Computed values

| formula | space group | functional | computed smallest same-k valence-to-conduction gap with SOC [eV] |
|---|---|---|---|
| RbPbRhCl6 | P312 | r²SCAN+rVV10 | 1.81 |
| LiNbO6Te | R3 | DFT-r2SCAN | 3.24 |
| C12H10BiBr3N2 | P-1 | r²SCAN+rVV10 | 2.36 |
| HO3SeTl | P-1 | DFT-r2SCAN | 3.63 |
| Br3I4Nb3Se | P3m1 | r²SCAN+rVV10 | 0.82 |
| C12H16GaNO5W | P-1 | r²SCAN+rVV10 | 3.15 |
| AuCeKS3 | Cmcm | r²SCAN+rVV10 | 0.87 |
| C12H24HgI2O6 | C2/m | r²SCAN+rVV10 | 3.25 |
| PS3TeY | P-1 | r²SCAN+rVV10 | 1.16 |
| C20H13I | R-3 | r²SCAN+rVV10 | 3.27 |
| Ba3CdO9Sb2 | P-3m1 | DFT-r2SCAN | 1.19 |
| Ga2I4RbTl | P2/m | r²SCAN+rVV10 | 1.95 |
| Cs2I5PaTe | I4mm | r²SCAN+rVV10 | 0.88 |
| C10H8O6Pb | C2/c | r²SCAN+rVV10 | 4.24 |
| I2InNa | R3m | r²SCAN+rVV10 | 2.77 |
| Ag2PtCl2F4 | C2/m | DFT-r2SCAN | 1.74 |
| Cs3I4In | Cmmm | r²SCAN+rVV10 | 3.21 |
| Cl6HgScTl | P-31c | r²SCAN+rVV10 | 2.63 |
| CdHgSe4Sn | I-4 | r²SCAN+rVV10 | 0.70 |
| C12H30IKN6O6 | R-3 | r²SCAN+rVV10 | 3.87 |
| CaI8Pb3 | R-3m | r²SCAN+rVV10 | 1.80 |
| Se4SiTl4 | C2/c | r²SCAN+rVV10 | 1.51 |
| Cs2CeSnSe4 | P2/m | r²SCAN+rVV10 | 0.17 |
| AcMgRbSe3 | P21/m | r²SCAN+rVV10 | 2.96 |